First-principles data

According to ωB97M-V/SMD//B3LYP-D4, the aqueous cleavage of the Si-O bond of SiF3-OSi(OH)F2 (a cluster model of SiO2) by acid hydrolysis with H3O⁺ (3 further explicit waters, etchant at 1 mol/L, an alternative to the lowest path found, associative path) (remark: this method missed its lab check; probably too high, as the hydronium must stay beside the bond) has a Gibbs energy barrier at 25 °C (largest rise from the reactants or any minimum reached first) of 73.3 kJ/mol. According to optB88-vdW//rev-vdW-DF2, MoO₂Br(ads) on O-precovered Mo(110) with an O areal density of 10.7 × 10^14 cm⁻² (1.12 nm² cell) (remark: the same calculation in rev-vdW-DF2 missed its lab check on clean surfaces; the layer rearranges into a higher form than its reference, and a lower one may exist; an adsorbed state may be short-lived; the layer has a lower arrangement that the search missed) has a change in adsorption energy from the clean surface (positive if weaker) of 1.70 eV. At the unimolecular rate theory on r2SCAN-D4//PBE0-D3(BJ) level, gaseous AlH2(dmap) (10 Pa in 100 Pa of N2, dmap: 1-dimethylamino-2-propoxide) (remark: the same calculation in ωB97M-V missed its lab check on main-group rates) shows a log10 of the total one-step unimolecular decomposition rate in s⁻¹ (100 °C) of -16.2, a log10 of the total one-step unimolecular decomposition rate in s⁻¹ (200 °C) of -9.9, a log10 of the total one-step unimolecular decomposition rate in s⁻¹ (300 °C) of -5.5, a log10 of the total one-step unimolecular decomposition rate in s⁻¹ (400 °C) of -1.9 and a temperature at which the total one-step unimolecular decomposition rate reaches 0.01 s⁻¹ of 395 °C. At the HSE06 level, O vacancy with added H near the amorphous Al₂O₃/amorphous In₃GaZn₂O₈ interface (0.6 Å into the amorphous In3GaZn2O8 from interface 2) (remark: one site in one model; the glass itself may hold the carrier; the passivant doesn't stay bonded at the defect; this method missed its lab check) shows a transition level above valence band of amorphous In3GaZn2O8 (+3/+1) of 2.16 eV. According to DD-PBE0, amorphous gallium zinc oxide (1:5 Ga:Zn) with one O replaced by Cl (Fermi level at the conduction band minimum, against ½Cl2 and ½O2) (remark: a learned potential made the glass; not checked against measurements) has a standard deviation over sites of the formation energy (charge +1) of 0.66 eV. At the transition-state theory on HSE06-D3(BJ)//r2SCAN+rVV10 level, tetrakis(tert-butoxo)hafnium adsorbed on a full inhibitor layer of (dimethylamino)trimethylsilane (bound by SiMe3(NMe2) + H* → SiC3H9* + C2H7N; 2.8 per nm²), less one molecule per cell, on amorphous SiO₂ surface bearing 4.1 OH groups per nm² (1.45 nm² cell, gas at 10 Pa) (remark: not checked against measurements; one patch of a glass that a learned potential made; the slab has a lower form; with estimated vibrations) shows a log10 of the equilibrium fractional coverage by the intact molecule, ignoring reactions (250 °C) of -8.2. According to HSE06, a stack of amorphous HfO₂ between W(110) electrodes with 6.2 extra O atoms/nm² (interface 1) (remark: one small model of the interface; this method failed its lab check) has an electron barrier from the Fermi level to the oxide's CBM of 1.44 eV. According to r2SCAN-D4//ωB97X-D3(BJ), gaseous SnCl4(NCMe) (name: (acetonitrile)tetrachlorotin) (remark: not checked against measurements) has a vertical ionization energy of 10.12 eV, an adiabatic ionization energy of 9.51 eV, a vertical electron affinity of 0.84 eV, an adiabatic electron affinity (the anion is in loosely held pieces) of 2.74 eV and an anion vertical detachment energy (the anion is in loosely held pieces) of 4.12 eV. At the rev-vdW-DF2 level, the (110) surface of Rh2Si (Pnma) (outer planes as cut: Si/Si/Rh/Rh at depths of 0.0/0.2/0.4/0.8 Å, axes: 5.5 × 3.9 × 7.4 Å) (remark: not checked against measurements) shows a surface energy (at mid-range chemical potentials) of 2.3 J/m², a surface energy (Si-poor limit) of 2.4 J/m² and a surface energy (Si-rich limit) of 2.1 J/m². According to harmonic transition-state theory on RPBE//rev-vdW-DF2, the reaction CH3C(C)CC(CH2)CH2* → CH3C(C)CC(CH)CH2* + H* on Ru(10-15) has a log10 of the forward rate constant in s⁻¹ (200 °C) of 7.1, a log10 of the forward rate constant in s⁻¹ (300 °C) of 8.1, a log10 of the forward rate constant in s⁻¹ (400 °C) of 8.9 and a log10 of the backward rate constant in s⁻¹ (300 °C, per site at unit coverages) of 7.0. According to rev-vdW-DF2, CFCO adsorbed on Cu(111) has a shortest bond from adsorbate C to surface Cu of 2.02 Å, a O-C bond length within the adsorbate of 1.23 Å, a C-C bond length within the adsorbate of 1.42 Å and a C-F bond length within the adsorbate of 1.38 Å. At the r²SCAN level, molecular O₂ at an interstitial site in a-In-Ga-O (In:Ga atomic ratio 1:1) (at a site beside a void where it rests at charge 0 as a triplet O2 molecule, with O bonded to no metal, and O bonded to no metal) (remark: a learned potential made the glass; not checked against measurements, and a related check on crystals missed; one site in one model) shows a transition level below conduction band (0/-2) of 0.47 eV, a transition level below conduction band (0/-1) of 0.50 eV and a transition level below conduction band (-1/-2) of 0.44 eV. According to scalar-relativistic r2SCAN, an isolated Sc⁰–La⁰ atom pair (lowest electronic state found) has a highest occupied orbital energy (1.3 Å apart) of -2.85 eV, a highest occupied orbital energy (1.4 Å apart) of -3.09 eV, a highest occupied orbital energy (1.5 Å apart) of -2.69 eV, a highest occupied orbital energy (1.6 Å apart) of -2.43 eV, a highest occupied orbital energy (1.8 Å apart) of -2.22 eV and a highest occupied orbital energy (2 Å apart) of -2.63 eV. According to LAK on r2SCAN geometries, a Zn atom (neighbours O at 1.96, 1.97, 1.97 and 2.14 Å; H at 1.73 Å; nearest metal Zn at 2.65 Å; 1.73 Å from the defect) at interstitial H (charge 0; as H on metal; nearest metals Zn at 1.7 Å, Zn at 1.7 Å, In at 3.0 Å, Ga at 3.3 Å and Zn at 3.7 Å) in amorphous InGaZnO_x (In/Ga/Zn molar ratio 5/1/6) (remark: a learned potential made the glass; the structure isn't a minimum in HSE06; this form is never the stable one in HSE06) has a net s spin on the atom (in its PAW sphere) of -0.010 electrons, a net p spin on the atom (in its PAW sphere) of -0.008 electrons and a net d spin on the atom (in its PAW sphere) of 0.096 electrons. According to optB88-vdW//rev-vdW-DF2, the transfer of hfac from adsorbed BOC(CF₃)(CHC(CF₃)(O)) to the Ir(211) surface to leave an adsorbed B atom (hfac: hexafluoroacetylacetonate) (remark: the same calculation in rev-vdW-DF2 missed its lab check) has an activation barrier from the adsorbed reactant of 1.16 eV. At the PBEsol on r2SCAN geometries level, an excess In atom in non-crystalline TiN (relaxed from the largest voids, mean over sites) (remark: the same calculation in r2SCAN missed its lab check; a learned potential made the glass; other atoms move most in some hops; the glass settled further at some sites; single hops understate the barrier to diffusion) shows a barrier of the easiest single hop of 2.85 eV and a solution energy at the easiest hop's saddle (against bulk In) of 3.89 eV. At the r2SCAN+rVV10 level, the etch step (*N)2(*NH)SiCl + HF(g) → (*N)2(*NH)SiF + HCl(g) (HF replacing Cl) on β-Si₃N₄(0001) (NH₂: 6.0 nm⁻², NH: 6.0 nm⁻²) (1.50 nm² cell) shows a Si-F distance at the transition state (a bond that the reaction forms) of 2.70 Å, a Cl-H distance at the transition state (a bond that the reaction forms) of 1.79 Å, a F-H distance at the transition state (a bond that the reaction breaks) of 1.00 Å and a Si-Cl distance at the transition state (a bond that the reaction breaks) of 3.61 Å. According to HSE06, vanadium on the In site in bixbyite In₂O₃ (Ia3̄, #206) (in its lowest form at each charge) (remark: the supercell may bias an open shell's anisotropy; not checked against measurements) has a lowest principal value of the elastic dipole (positive if it expands the crystal) (charge 0) of -7.7 eV, a middle principal value of the elastic dipole (positive if it expands the crystal) (charge 0) of -7.6 eV and a highest principal value of the elastic dipole (positive if it expands the crystal) (charge 0) of -7.3 eV. At the r²SCAN level, hexagonal SiC (P6₃mc, #186) (4H polytype, in shear on (11-20) along [0001], other stresses relaxed) (remark: past the first instability in r2SCAN) shows a stiffness of the softest long-wavelength acoustic wave (at 35% shear strain) of -6.5 GPa. At the r²SCAN level, an isolated [010] nanowire with a diameter of 1.65 nm, made of orthorhombic NiSi (Pnma, #62) (60 atoms per repeat, as Ni30Si30) (remark: partly reconstructed from the ideal cut) shows a mean change in bond length on relaxing from the ideal cut of -0.4 % and a largest distance between nuclei across the wire of 15.4 Å. According to r²SCAN, a Zn atom (bonded to 4 O at 1.89 to 2.03 Å) in amorphous InGaZnO₄ cooled from the melt at 270 K/ps (defect-free, quenched sample 8) (remark: such values missed their lab check; a learned potential made the glass) has a quadrupole coupling C_Q of ⁶⁷Zn of 19.1 MHz and a field-gradient asymmetry η of 0.35. According to rev-vdW-DF2, atomic nitrogen incorporated interstitially just below the Si-terminated (111) facet of NiSi₂ (2.0 N atoms/nm², most stable site 2.58 to 5.16 Å deep) (remark: a whole plane shifted sideways, so it may depend on the slab's size) has a vibrational frequency of N in the fixed host (lowest of three modes) of 134 cm⁻¹, a vibrational frequency of N in the fixed host (middle of three modes) of 738 cm⁻¹ and a vibrational frequency of N in the fixed host (highest of three modes) of 873 cm⁻¹. According to ωB97M-V//ωB97X-D3(BJ), loss of F⁻ from gaseous SiFCl₂Br⁻ to give SiCl₂Br (remark: not checked against measurements) has a dissociation energy at 0 K of 4.02 eV. According to RPBE, pseudomorphic Rh on O-terminated TiN(111) (1 ML O at the next N positions) (remark: the same calculation in r2SCAN+rVV10 missed its lab check on wetting; an idealized termination) has an energy per atom to add monolayer 1 from the unstrained bulk metal (negative if it wets) of 1.98 eV, an energy per atom to add monolayer 2 from the unstrained bulk metal of -0.01 eV, an energy per atom to add monolayer 3 from the unstrained bulk metal of 0.24 eV, a change in surface energy from the first monolayer, against the bulk metal of 4.11 J/m² and a binding energy per atom of the first monolayer against free atoms (positive if bound) of 3.01 eV. At the PBEsol level, polar orthorhombic (Pca21) HfO2 with Mg on 3.12% of the cation sites and compensating vacancies on 1.56% of the O sites (clamped to the polar phase's (111) plane at -3% biaxial strain, in its own lowest orientation, one quasi-random Hf31MgO63 cell) (remark: not checked against measurements) shows an energy relative to the polar Pca21 film of 0.0 meV per formula unit. At the r²SCAN level, a silicon divacancy (Vac_Si–Vac_Si) in zincblende Si₀.₅Ge₀.₅ (an ordered alloy, net spin 1 μB at charge +1 and 0 μB at charge 0) (remark: the same atoms are lower as another defect; it has rearranged away from the named sites; the spin is unsure; may be a broken-symmetry spin state; one charge would lose its carrier to a band; this method missed its lab check) shows a transition level above valence band (+1/0) of -0.05 eV and a transition level below conduction band (+1/0) of 0.83 eV. According to harmonic transition-state theory on RPBE//rev-vdW-DF2, the reaction COH* → OH* + C* on Al-terminated Al3Ti(110) (remark: a lower minimum than the products' lies just after the saddle) has a log10 of the backward rate constant in s⁻¹ (300 °C, per site at unit coverages) of -1.5. At the DD-RSH-CAM level, a C interstitial (Cᵢ) in cubic ordered InAs₀.₂₅P₀.₇₅ (P4̄3m, #215) (an ordered alloy) shows a distance from the C atom to its nearest neighbour, P (charge +2) of 1.59 Å, a distance from the C atom to its nearest neighbour, P (charge +1) of 1.64 Å and a distance from the C atom to its nearest neighbour, P (charge 0) of 1.69 Å. At the r²SCAN level, an N dangling bond (backed by three Ga) near the interface of SiO2 on the polar faces of GaN (1.1 Å into the GaN from interface 2, the N face, (000-1), of GaN against SiO2) (remark: one site in one model; shallow levels aren't counted) shows a stable charge with the Fermi level at the VBM of GaN of 0.00 e and a stable charge with the Fermi level at the CBM of GaN of -1 e. At the ωB97M-V/SMD//B3LYP-D4 level, the aqueous cleavage of the Ge-Si bond of GeHF2-SiH3 (a cluster model of SiGe) by HF2⁻ (3 further explicit waters, etchant at 1 mol/L, an alternative to the lowest path found, associative path) (remark: this method missed its lab check; rough, as a constrained structure stands in for a saddle; ωB97M-V's barriers for Ge and SiGe are far above those from measured etch rates) shows a Gibbs energy barrier at 25 °C (largest rise from the reactants or any minimum reached first) of 149.1 kJ/mol. According to r2SCAN-D4//ωB97X-D3(BJ), the fragmentation of an isolated HfCl₂(NH₃) molecule into HfCl₂⁻ and NH₃ upon electron attachment (remark: not checked against measurements) has a thermochemical threshold energy at 0 K of -0.30 eV. At the rev-vdW-DF2 on r2SCAN+rVV10 geometries level, the reaction Si-CH3 + HBr → Si-Br + CH4 of one molecule with one Si-CH3 bond in hydrogenated amorphous silicon carbonitride (SiCN:H) with 39% H (modelled as Si36N22C28H54) (at the bond with the lowest transition state found) (remark: barely checked against measurements; the glass is a bond-switching model; probably about 0.2 eV too low, to judge by coupled cluster on molecules; a higher saddle may lie on the way) shows an activation barrier (from the molecule's lowest state beside the bond) of 0.68 eV.